Computed values

crystal; theory; position of the strongest Raman peak [cm⁻¹]
cubic Laves phase LaIr2; r²SCAN; 128